Calculated properties

Q: What does r2SCAN+rVV10 give for the band of the symmetric N-H stretch of hydrogen-bonded NH2 bonded to two Si (one mode per cell) at the reacting site after the step N-MoF5* + NH3 → N-MoF4(NH2)* + HF (earlier: MoF6 binds at N-H and loses F as HF; one surface proton had also moved) on (0001) surface of β-Si₃N₄ bearing 6.0 NH₂ and 6.0 NH per square nanometer (slab model with a cell area of 1.5 nm²) (remark: such values missed their lab check in r2SCAN+rVV10; the product may have lower forms; rough for a hydrogen-bonded group)?
A: The anharmonic frequency (Morse estimate) is 2927 cm⁻¹.